{"formula": "ordered In0.2Al0.4Ga0.4P0.2As0.8", "sg": "Cm, no. 8", "xc": "DFT-HSE06", "ω_max(Γ) of the simulation cell [cm⁻¹]": 409.6, "formation energy referenced to the Cm phases of InAl4PAs4 and InGa4PAs4 [meV per atom]": 0.564}
{"formula": "AlBAs2", "sg": "Pmn21, no. 31", "xc": "DFT-PBEsol", "ω_max(Γ) of the simulation cell [cm⁻¹]": 607.1}
{"formula": "Ag6Sc3Y", "sg": "Amm2, no. 38", "xc": "PET-MAD-S 1.6 (machine-learned potential)", "ω_max(Γ) of the simulation cell [cm⁻¹]": 208.5, "formation energy referenced to the I4/mmm phases of Sc2Ag3 and Y2Ag3 [meV per atom]": 11.46}
{"formula": "AuCd2Pd", "sg": "Fmmm, no. 69", "xc": "PET-MAD-S 1.6 (machine-learned potential)", "ω_max(Γ) of the simulation cell [cm⁻¹]": 169.1}
{"formula": "SbGa3Se4TeS", "sg": "Cm", "xc": "DFT-HSE06", "ω_max(Γ) of the simulation cell [cm⁻¹]": 328.9}
{"formula": "Co4SiGe", "sg": "P4/mmm", "xc": "PET-OMat-S (machine-learned potential)", "ω_max(Γ) of the simulation cell [cm⁻¹]": 405.3, "formation energy referenced to the Fm-3m phases of Co2Si and Co2Ge [meV per atom]": 2.091}
{"formula": "NaLa2TaS2O4", "sg": "P1", "xc": "DFT-r2SCAN", "ω_max(Γ) of the simulation cell [cm⁻¹]": 681.7}
{"formula": "SnBaO3", "sg": "Pnma, no. 62", "xc": "DFT-PBEsol", "ω_max(Γ) of the simulation cell [cm⁻¹]": 671.8}
{"formula": "alpha-WO3", "sg": "P4/ncc, no. 130", "case": "-1% (001) biaxial strain", "xc": "HISS", "ω_max(Γ) of the simulation cell [cm⁻¹]": 1149, "E(ε) − E(0) [meV per atom]": 0.978, "average in-plane stress (σxx + σyy)/2 (tensile > 0) [GPa]": -1.421}
{"formula": "ZnSe", "sg": "P6222, no. 180", "xc": "HSE06+D3", "ω_max(Γ) of the simulation cell [cm⁻¹]": 236.1}
{"formula": "ordered In0.5Ga0.5Sb", "sg": "Cm, no. 8", "xc": "DFT-r2SCAN", "ω_max(Γ) of the simulation cell [cm⁻¹]": 214.2}
{"formula": "SrH2SeS", "sg": "P3m1, no. 156", "xc": "HSE06+D3(BJ)", "ω_max(Γ) of the simulation cell [cm⁻¹]": 2697, "formation energy referenced to the P-3m1 phases of SrH2S2 and SrH2Se2 [meV per atom]": 0.903}